First-principles data

According to PET-OMat-S (machine-learned potential), the calcium iridium rhodium nitride Ca2IrRhN2 (Pmmm) (with the lattice vectors of Sr2IrRhN2) (remark: without LO-TO splitting) has a maximum zone-center phonon frequency (no LO-TO splitting) of 837 1/cm.
At the r²SCAN level, Ge3SnSeTe3 (P4/mmm) shows a cell volume per atom of 27.2 Å³/atom.
At the GGA-PBEsol level, the scandium indium sulfide ScInS2 (P6_3/mmc) (-1.5% biaxial strain parallel to (0001)) shows an E(ε) − E(0) of 3.574 meV per atom and an average in-plane normal stress (+ tensile, − compressive) of -1.748 GPa.
According to SevenNet-l3i5 (machine-learned potential), K2SeCl4 (I4/mmm) has a cell volume per atom of 31.7 Å³/atom.
According to BEEF-vdW, monoclinic Pt3Si has a D(E) averaged from about 0.4 eV below to about 0.4 eV above E_F of 0.341 states/eV per atom.
According to HSE, TiGe2 (titanium digermanide) (I4/mmm) (with the lattice vectors of MoGe2) has a calculated E_g of 0.00 eV. Experimentally, unstrained TiGe2 (Fddd) has a band gap of 0 eV (metallic, no gap).
According to MS2, the Be-Ti compound Be5Ti (P6/mmm) (with the lattice vectors of Be5Zr) has a calculated E_g of 0.00 eV.
According to r2SCAN+D4, the cadmium aluminum oxide CdAl4O7 (C2/c) has an enthalpy of formation of -2.98 eV atom⁻¹.
At the HSE level, Cd2Zn2Se3Te (C2) shows a cell volume per atom of 27.3 Å³/atom.
According to r²SCAN, the lanthanum gallium selenide LaGaSe2 (R-3m) has a harmonic average of the effective mass of holes over crystal directions of 0.293 m_e.
At the GGA-PBEsol level, the scandium gallium nitride ScGaN2 (Pmc2_1) (remark: without LO-TO splitting) shows a maximum zone-center phonon frequency (no LO-TO splitting) of 660 1/cm.
According to PET-MAD-S 1.6 (machine-learned potential), Cd4HgS4Se (R3m) (remark: without LO-TO splitting) has a maximum zone-center phonon frequency (no LO-TO splitting) of 294 1/cm.